PET-MAD-S 1.6 (machine-learned potential) predicts that RbSnTe2F (P21/m, No. 11) has a volume per atom of 31.0 Å³/atom.
PET-MAD-S 1.6 (machine-learned potential) predicts that ZnAt2 (I-42d) has an arithmetic mean of the Voigt and Reuss shear moduli of 6.73 GPa, a Hill Young's modulus E_H of 17.17 GPa, an elastic stiffness constant C11 of 17.48 GPa, an elastic stiffness constant C12 of 7.55 GPa, an elastic stiffness constant C13 of 11.68 GPa and an elastic stiffness constant C33 of 20.60 GPa.
vdW-DF-C09 gives Ti3Mg2 (R-3m, No. 166) a magnetization M of 0.39 μ_B/atom.
LDA predicts that NiPd3O4 (Fmmm) (remark: doubtful: it includes the strain energy of another functional's geometry) has a ΔH_mix relative to PdO (P42/mmc) and NiO (P42/mmc) of 11.36 meV/atom.
r2SCAN+D3(BJ)+SOC gives HfTiNbC3 (I4mm, No. 107) a volume per atom of 11.2 Å³/atom.
GGA-PBEsol predicts that ScAgCuCd (F-43m) (on the lattice of ScAgCuIn) has a near-Fermi-level density of states (DOS, window half-width ≈ 0.2 eV) of 0.622 states/eV per atom and a mean Fermi speed of 5.112 10⁵ m/s.
LAK predicts that indium monoantimonide (-2% uniaxial strain along [110]) has a theoretical band gap of 0.00 eV. Experiment gives unstrained InSb (zincblende, F-43m) a band gap of 0.18 eV (298 K).
optB88-vdW gives ScNb2B4 (Immm, No. 71) a theoretical band gap of 0.00 eV.
PBEsol+D3 predicts that SiNH6F (R3m, No. 160) has a volume per atom of 9.5 Å³/atom.
LAK predicts that MgTaNi2 (P4/mmm, No. 123) has a volume per atom of 15.3 Å³/atom.
AM05 gives B5PAs3Sb (R3m, No. 160) a theoretical band gap of 0.45 eV.
HSE gives VPtGa2 (P4/mmm) an E_form of -0.45 eV atom⁻¹.